crystal & symmetry & functional & ΔH$_{mix}$ relative to HfSiO$_4$ (I41/amd) and HfGeO$_4$ (I41/amd) [meV/atom] \\
\hline
GeHf$_2$O$_8$Si & I$\bar{4}$m2, no. 119 & MS2 & 6.273 \\